Simulation summary

Task: estimate the LDA result for PtCo4Ir2(1 0 0) surface (Imm2, No. 44) (film thickness 5.2 Å).
Answer: electronic DOS in a window of about ±0.2 eV centered on the Fermi energy 1.534 states/eV per atom, degree of spin polarisation around EF -21.46 % and largest on-site spin moment 1.825 Bohr magnetons

Q: What does DD-RSH-CAM give for Zn4Mg3O7 (C2/m, No. 12)?
A: The calculated width of the largest electronic gap close to EF is 5.753 eV and the calculated HOMO-LUMO gap is 5.753 eV.

Q: What does HSE06 give for CrLiKO4(1 0 0) surface (I-4, No. 82) (film thickness 8.3 Å)?
A: The calculated band gap is 4.43 eV.

Task: estimate the r²SCAN result for ordered SrAuP0.5As0.5(11-20) surface (P-6m2, No. 187) (film thickness 8.8 Å).
Answer: E_surf 0.82 J/m²

Task: estimate the PBEsol result for Ru8VTa5Sc2 (I4/mmm, No. 139).
Answer: enthalpy of formation -0.42 eV per atom

Q: What does r²SCAN give for a neutral O interstitial in BaIr2 (P4332) (24-atom cell)?
A: The maximum host-atom displacement is 0.129 Å.

Task: estimate the r²SCAN result for Pd4W3HfSi4 (Pm, No. 6).
Answer: enthalpy of formation -0.39 eV per atom

Q: What does rVV10 give for Ru-site Co (site 4 of 9) in Ir5Ru9 (P3m1, No. 156) (dopant: Co, 11.1%)?
A: The electronic DOS in a window of about ±0.4 eV centered on the Fermi energy is 0.956 states/eV per atom, the degree of spin polarisation around EF is -1.46 % and the largest on-site spin moment is 1.379 Bohr magnetons.

Task: estimate the HSE06 result for Cu-site Co in Sn4Cu2Ni (R-3m, No. 166) (1-in-8 replacement) (remark: doubtful: it includes the strain energy of another functional's geometry).
Answer: substitution energy E_sub 0.34 eV

Q: What does PBEsol give for Sn2SrTe3 (Immm, No. 71)?
A: The enthalpy of formation is -0.74 eV per atom.

Task: estimate the HSE06 result for PbSnGe6Se6Te2 (Pm, No. 6) (remark: doubtful: it includes the strain energy of another functional's geometry).
Answer: SnGe3Se3Te–PbGe3Se3Te mixing energy (R3m endmembers as reference) -1.273 meV per atom

Q: What does optPBE-vdW give for ZnAu4Ge(1 0 0) surface (Fddd, No. 70) (film thickness 9.4 Å) (remark: doubtful: it includes the strain energy of another functional's geometry)?
A: The E_surf is 0.59 J/m².

Q: What does optB88-vdW give for Mg-site Cd (site 2 of 3) in Mg7Sb (P-6m2, No. 187) (1-in-42 replacement)?
A: The electronic DOS in a window of about ±0.4 eV centered on the Fermi energy is 0.375 states/eV per atom.

Q: What does PBEsol+D3 give for BaSiO3(0 0 1) surface (P2_12_12_1, No. 19) (film thickness 18.7 Å) (remark: doubtful: it includes the strain energy of another functional's geometry)?
A: The E_surf is 0.65 J/m².

Q: What does HSE06 give for Mo-site Ti in AlMoNbC (P6_3mc, No. 186) (1-in-8 replacement)?
A: The substitution energy E_sub is -1.72 eV.

Q: What does rMS-RPBEl give for Sn substituting for Al (site 1 of 3) in GaAl3N2As2 (Pm) (1 in 12)?
A: The electronic DOS in a window of about ±0.4 eV centered on the Fermi energy is 0.092 states/eV per atom.